First-principles data

Q: What does r2SCAN+rVV10 give for the band of the O-H stretch of hydrogen-bonded OH bonded to Si (mixed with the antisymmetric C-H stretch of CH3 bonded to N; C-H stretch of CH3 bonded to N; the lower in wavenumber of 2 such; one mode per cell) at the reacting site after the step O-H* + Mo(NMe2)4 → O-Mo(NMe2)3* + HNMe2 on hydroxylated α-cristobalite SiO2(101) (single silanols, 4.9 OH/nm²) (1.6 nm² per periodic cell) (remark: such values missed their lab check in r2SCAN+rVV10; the product may have lower forms; rough for a hydrogen-bonded group)?
A: The anharmonic frequency (Morse estimate) is 2757 cm-1.

Task: estimate the r2SCAN+rVV10 result for the band of the antisymmetric N-H stretch of hydrogen-bonded NH2 bonded to Si (one mode per cell) at the reacting site before the step N-H* + Hf(NMe2)4 → N-Hf(NMe2)3* + HNMe2 on a-Si3N4 with 4.3 NH2 sites/nm² and 4.3 NH sites/nm² (1.2 nm² per periodic cell) (remark: such values missed their lab check in r2SCAN+rVV10; one small patch, and a learned potential made the glass; rough for a hydrogen-bonded group).
Answer: anharmonic frequency (Morse estimate) 3483 cm-1